Simulation summary

* a-HfO<sub>2</sub> with a surface OH coverage of 6.7 per nm², H2 adsorbed on a full inhibitor layer of bis(dimethylamino)dimethylsilane (bound by SiMe2(NMe2)2 + H* → SiC4H12N* + C2H7N; 1.7 per nm²), 1.19 nm² cell: optB88-vdW//r2SCAN+rVV10 (remark: r2SCAN+rVV10 missed its lab check on layers' densities and losses; one patch of a glass that a learned potential made) non-dissociative adsorption energy (negative if bound) -0.10 eV
* a-SiO<sub>2</sub> with a surface OH coverage of 4.1 per nm², HfI4 adsorbed on a full inhibitor layer of (dimethylamino)trimethylsilane (bound by SiMe3(NMe2) + H* → SiC3H9* + C2H7N; 2.8 per nm²), less one molecule per cell,, 1.45 nm² cell: r2SCAN+rVV10 (remark: not checked against measurements; one patch of a glass that a learned potential made; the slab has a lower form) non-dissociative adsorption energy (negative if bound) -0.70 eV
* bare Ru(0001), RuO4 adsorbed on a full inhibitor layer of CF3COOH (bound by CF3COOH → C2O2F3* + ½ H2; 6.3 per nm²), 1.57 nm² cell: optB88-vdW//r2SCAN+rVV10 (remark: not checked against measurements; it binds more strongly between the inhibitors) non-dissociative adsorption energy (negative if bound) -0.33 eV
* bare Cu(111), tetraisopropoxohafnium adsorbed on a full inhibitor layer of acetylacetone (enol) (bound by Hacac → C5H7O2* + ½ H2; 2.7 per nm²), less one molecule per cell,, 1.48 nm² cell: rev-vdW-DF2//r2SCAN+rVV10 (remark: not checked against measurements) non-dissociative adsorption energy (negative if bound) -0.65 eV
* clean (100) surface of TiN, tetraisopropoxohafnium adsorbed, 1.78 nm² cell: RPBE//r2SCAN+rVV10 (remark: not checked against measurements) non-dissociative adsorption energy (negative if bound) 0.36 eV
* W (110), bare, tetrakis(ethylmethylamido)hafnium adsorbed on a full inhibitor layer of trimethoxy(propyl)silane (bound by Si(nPr)(OMe)3 → SiC5H13O2* + CH2O* + ½ H2; 2.0 per nm²), less one molecule per cell,, 1.48 nm² cell: rev-vdW-DF2//r2SCAN+rVV10 (remark: not checked against measurements; the reference layer relaxed to a lower form) non-dissociative adsorption energy (negative if bound) -1.17 eV
* β-Si<sub>3</sub>N<sub>4</sub>(0001) with mixed OH/NH termination (6.0 and 6.0 groups per nm², respectively), tetrakis(dimethylamido)hafnium adsorbed on a full inhibitor layer of (dimethylamino)trimethylsilane (bound by SiMe3(NMe2) + H* → SiC3H9* + C2H7N; 2.0 per nm²), 1.50 nm² cell: optB88-vdW//r2SCAN+rVV10 (remark: not checked against measurements; the slab has a lower form) non-dissociative adsorption energy (negative if bound) -0.71 eV
* hydroxylated monoclinic ZrO<sub>2</sub> (-111) surface with a bridging OH density of 4.5 nm⁻², HfCl4 adsorbed on a full inhibitor layer of ethanol (bound by EtOH + OH* → C2H5O* + H2O; 4.5 per nm²), 1.33 nm² cell: optB88-vdW//r2SCAN+rVV10 (remark: not checked against measurements) non-dissociative adsorption energy (negative if bound) -0.55 eV
* amorphous Al2O3 with 7.2 OH per nm², AsH3 adsorbed, 1.11 nm² cell: optB88-vdW//r2SCAN+rVV10 (remark: not checked against measurements; one patch of a glass that a learned potential made; the slab has a lower form) non-dissociative adsorption energy (negative if bound) -0.42 eV
* Mo (110), bare, MoO2Cl2 adsorbed on a full inhibitor layer of (dimethylamino)trimethylsilane (bound by SiMe3(NMe2) → SiC5H14N* + ½ H2; 2.0 per nm²), 1.54 nm² cell: optB88-vdW//r2SCAN+rVV10 (remark: not checked against measurements) non-dissociative adsorption energy (negative if bound) -1.73 eV
* a-TiO<sub>2</sub> with a surface OH coverage of 4.1 per nm², MoO2Cl2 adsorbed on a full inhibitor layer of aniline (bound by aniline + OH* → C6H6N* + H2O; 2.7 per nm²), less one molecule per cell,, 1.46 nm² cell: rev-vdW-DF2//r2SCAN+rVV10 (remark: not checked against measurements; one patch of a glass that a learned potential made) non-dissociative adsorption energy (negative if bound) -1.20 eV